{"compound": "Sc6Fe14Co8Al", "space_group": "Fm-3m", "method": "DFT (r2SCAN)", "total magnetic moment per atom [μB/atom]": 1.6}
{"compound": "Al1 Ca1 F6 Na1", "space_group": "P-6c2, hexagonal", "method": "DFT (r2SCAN)", "total magnetic moment per atom [μB/atom]": 0.0}
{"compound": "Al1 Si2 Te6 Tl1", "space_group": "P1, triclinic", "method": "HSEsol", "total magnetic moment per atom [μB/atom]": 0.0}
{"compound": "Cd2 Se4 Sn1", "space_group": "Imma, orthorhombic", "method": "r2SCAN+rVV10", "total magnetic moment per atom [μB/atom]": 0.0}
{"compound": "As2 Ba1 Sr1", "space_group": "P2_12_12_1, orthorhombic", "method": "DFT (PBE)", "total magnetic moment per atom [μB/atom]": 0.0}
{"compound": "KIF4", "space_group": "P2/c", "method": "PBE0", "total magnetic moment per atom [μB/atom]": 0.0}
{"compound": "spinel CdAl2S4", "method": "r2SCANh", "total magnetic moment per atom [μB/atom]": 0.0}
{"compound": "Al2 La1 Lu1 O6", "space_group": "Imm2, orthorhombic", "method": "DFT (r2SCAN)", "total magnetic moment per atom [μB/atom]": 0.0}